When the (Ga_Si–H_i) defect complex in 4H-SiC (P63mc) (4H polytype, charge -1, spin 1/2, on the quasi-cubic site of Si, about Cs symmetry, nucleus: Si with 4 C at 1.88 to 1.89 Å, 3.97 Å from the atom with the most spin) is calculated with r²SCAN on HSE06 geometries (remark: this charge is never the stable one; the isotropic part lacks core polarization), the A_iso(²⁹Si) is -32.2 MHz and the b(²⁹Si) (A∥ = a + 2b) is -3.27 MHz.
We ran DD-PBE0 on HSE06 geometries on the Cd_Si defect in zinc blende SiGe (F-43m) (an ordered alloy, charge -1, spin 1/2, about Cs symmetry, nucleus: Si with 4 Ge at 2.39 to 2.41 Å, 6.2 Å from the atom with the most spin, mean of 2 alike) (remark: sensitive to the k-mesh; the isotropic part lacks core polarization) and found that its A_iso(²⁹Si) is -8.45 MHz and its b(²⁹Si) (A∥ = a + 2b) is -3.62 MHz.